DFT results

Formula; Space group; System; Theory; Remark; Result
Zn2MnPI3; Pmmn; -; DFT (r2SCAN); -; "largest site-resolved magnetic moment 3.83 Bohr magnetons; magnetization 0.00 T; ferromagnetic stabilization energy relative to the lowest competing magnetic order -499 meV per magnetic atom"
ThGeTe4; Cmc2_1; -; r²SCAN+rVV10; -; "density 6.69 g/cm³; energy relative to the most stable decomposition products 33 meV per atom; cohesive energy (E_coh) 4.16 eV/atom"
ZrI2Cl; Pmmn; gap: HSE06, wavelength: 589, thickness: 500; r²SCAN+rVV10 with independent particles and HSE06's gap, where absorption reaches 1 per μm; by direct transitions alone, 0.36 eV above the indirect gap; optical absorption edge taken at α = 1 μm⁻¹ 1.12 eV
Lu2B4O9; P-1; -; hybrid DFT (HSE06); -; calculated band gap 7.70 eV
KTaS3; P6_3mc; -; hybrid DFT (HSE06); -; calculated band gap 0.62 eV
CsRbO; Imma; -; DFT (r2SCAN); -; "density 3.90 g/cm³; cohesive energy (E_coh) 2.49 eV/atom"
Y2CI2; R-3m; -; r²SCAN+rVV10; -; "density 5.47 g/cm³; energy relative to the most stable decomposition products -12 meV per atom; cohesive energy (E_coh) 5.07 eV/atom"
YSbF8; P4_2/mmc; -; DFT (PBE); -; magnetic moment per atom 0.00 μB per atom